Q: What does r2SCAN+rVV10 give for NaCl-type BiSm?
A: The reflectance dip wavelength is 610 nm and the R at the reflectance dip is 40 %.

Q: What does r²SCAN give for tetragonal LaPPtRh (P4/nmm)?
A: The reflectance dip wavelength is 570 nm and the R at the reflectance dip is 37 %.

Task: estimate the r²SCAN result for monoclinic Ba5O6Y (C2/m).
Answer: reflectance dip wavelength 670 nm and R at the reflectance dip 1 %

Q: What does r²SCAN give for tetragonal CuY5Zn4 (P4/mmm)?
A: The reflectance dip wavelength is 400 nm and the R at the reflectance dip is 44 %.

Q: What does r²SCAN give for monoclinic Rh3Sc2Zn2 (C2/m)?
A: The reflectance dip wavelength is 390 nm and the R at the reflectance dip is 39 %.

Task: estimate the r²SCAN result for rhombohedral In (R-3m).
Answer: reflectance dip wavelength 660 nm and R at the reflectance dip 74 %

Q: What does r²SCAN give for orthorhombic Au4Ga4Mg3 (Immm)?
A: The reflectance dip wavelength is 480 nm and the R at the reflectance dip is 63 %.

Q: What does r²SCAN give for tetragonal AuIrMg5 (P4/mmm)?
A: The reflectance dip wavelength is 480 nm and the R at the reflectance dip is 55 %.

Q: What does r²SCAN give for rhombohedral CNTi2 (R-3m)?
A: The reflectance dip wavelength is 630 nm and the R at the reflectance dip is 28 %.

Q: What does r²SCAN give for orthorhombic CoIr2La8Ni (Cmmm)?
A: The reflectance dip wavelength is 450 nm and the R at the reflectance dip is 41 %.

Task: estimate the r²SCAN result for Zr5Al (P4/mmm).
Answer: reflectance dip wavelength 440 nm and R at the reflectance dip 51 %

Q: What does r²SCAN give for rhombohedral Au2Hf2Zn15 (R-3m)?
A: The reflectance dip wavelength is 560 nm and the R at the reflectance dip is 52 %.